1. CrCo3 (I4/mmm): r2SCAN meta-GGA magnetic moment at the Cr site -2.80 μB
2. Y₁₂Co₆Pb (Im3̄, No. 204): r2SCAN meta-GGA magnetic moment at the Y site -0.13 μB, magnetic moment at the Co site 0.96 μB
3. NaCd₂CrF₈ (Cmmm, No. 65): r2SCAN+U magnetic moment at the Cr site 2.42 μB
4. Cu₃Mg(OH)₆Cl₂ (P3̄m1, No. 164): r2SCAN+rVV10 magnetic moment at the Cu site 0.70 μB, magnetic moment at the O site 0.07 μB
5. Sr₃Fe₂ScO₉ (P3̄m1, No. 164): r2SCAN+U magnetic moment at the Fe site 3.17 μB
6. AgAlCr₄Se₈ (F4̄3m, No. 216): r2SCAN meta-GGA magnetic moment at the Ag site -0.04 μB, magnetic moment at the Cr site 2.93 μB
7. Na2Ni2NpTe4 (C2/m): r2SCAN+rVV10 magnetic moment at the Ni site -0.85 μB, magnetic moment at the Np site 3.57 μB
8. Sc₂Co₃Ni (P6₃/mmc, No. 194): r2SCAN meta-GGA magnetic moment at the Sc site -0.33 μB, magnetic moment at the Co site 1.58 μB, magnetic moment at the Ni site 0.23 μB
9. K₂YNb₆Cl₁₈ (R3̄, No. 148): r2SCAN meta-GGA magnetic moment at the Nb site 0.10 μB
10. NbNi₉Ga₂ (P4/mmm, No. 123): r2SCAN meta-GGA magnetic moment at the Nb site -0.03 μB
11. CaY₂ (Cmcm, No. 63): r2SCAN meta-GGA magnetic moment at the Ca site 0.09 μB
12. LiTlPuCl₅ (C2/c, No. 15): r2SCAN+U magnetic moment at the Pu site 4.72 μB
13. CeCoH6 (R-3m): r2SCAN meta-GGA magnetic moment at the Ce site 0.94 μB
14. HfMoFe₄ (F4̄3m, No. 216): r2SCAN meta-GGA magnetic moment at the Hf site -0.27 μB, magnetic moment at the Mo site 0.37 μB, magnetic moment at the Fe site 2.58 μB
15. Ba₄AuZn (P4/mmm, No. 123): r2SCAN+rVV10 magnetic moment at the Au site 0.04 μB, magnetic moment at the Zn site 0.06 μB
16. Cs₂NaMnO₄ (P2₁/m, No. 11): r2SCAN+U magnetic moment at the Mn site 1.54 μB